When a recoil event initiated on the oxygen sublattice of SiO2 (α-quartz structure, bonded to 2 Si, 180-atom cell at 0 K, kicked about 3° off [10-10], 28° from pointing at a bonded neighbour, on a line that passes 0.8 Å from the Si atom 1.4 Å ahead) is calculated with r2SCAN molecular dynamics, the max. KE of any other atom (E_PKA = 32.6 eV) is 9.7 eV, the max. KE of any other atom (E_PKA = 35.7 eV) is 10.5 eV, the max. KE of any other atom (E_PKA = 39.1 eV) is 11.2 eV and the max. KE of any other atom (E_PKA = 42.8 eV) is 12.1 eV.

We ran r2SCAN molecular dynamics on a recoil event initiated on the arsenic sublattice of ordered In0.5Ga0.5As (CuAu-ordered zinc blende structure, bonded to 2 Ga and 2 In, 144-atom cell at 0 K, kicked along [1 -0.03 0.14], 47° from pointing at a bonded neighbour, on a line that passes 1.8 Å from the Ga atom 4.5 Å ahead) and found that its max. KE of any other atom (E_PKA = 6.91 eV) is 1.0 eV, its max. KE of any other atom (E_PKA = 8.29 eV) is 1.1 eV, its max. KE of any other atom (E_PKA = 9.95 eV) is 1.2 eV, its max. KE of any other atom (E_PKA = 10.9 eV) is 1.2 eV and its max. KE of any other atom (E_PKA = 11.9 eV) is 1.3 eV.

We ran r2SCAN molecular dynamics on a recoiling P atom in GaP [F-43m] (bonded to 4 Ga, 144-atom cell at 0 K, kicked along [-0.2 -1 -0.57], 29° from pointing at a bonded neighbour, on a line that passes 1.1 Å from the Ga atom 2.1 Å ahead) and found that its max. KE of any other atom (E_PKA = 29.7 eV) is 6.9 eV, its max. KE of any other atom (E_PKA = 35.7 eV) is 11.0 eV, its max. KE of any other atom (E_PKA = 39.1 eV) is 13.8 eV and its max. KE of any other atom (E_PKA = 42.8 eV) is 16.8 eV.

We ran r2SCAN molecular dynamics on a recoiling Si atom in SiC [P63mc] (4H polytype, on one of the polytype's inequivalent sites, bonded to 4 C, 192-atom cell at 0 K, kicked about 3° off [11-20], 37° from pointing at a bonded neighbour, on a line that passes 0.2 Å from the Si atom 3.1 Å ahead) and found that its max. KE of any other atom (E_PKA = 11.9 eV) is 2.2 eV, its max. KE of any other atom (E_PKA = 14.3 eV) is 2.5 eV, its max. KE of any other atom (E_PKA = 17.2 eV) is 3.2 eV, its max. KE of any other atom (E_PKA = 20.6 eV) is 3.9 eV, its max. KE of any other atom (E_PKA = 24.8 eV) is 4.9 eV and its max. KE of any other atom (E_PKA = 29.7 eV) is 5.9 eV.